Calculated properties

DFT-PBEsol run on Zr2Fe3Al in P63/mmc finished: phonon-limited current spin polarization P, maximized over direction = 0.00 %, magnitude of the average transport spin polarization (electron–phonon scattering only) = 0.00 %, phonon-limited electrical resistivity at room temperature in the lowest-resistivity direction = 101.75 μΩ cm
DFT-PBEsol run on MnSb2 in I4/mcm, #140 finished: phonon-limited current spin polarization P, maximized over direction = 0.00 %, magnitude of the average transport spin polarization (electron–phonon scattering only) = 0.00 %, phonon-limited electrical resistivity at room temperature in the lowest-resistivity direction = 61.97 μΩ cm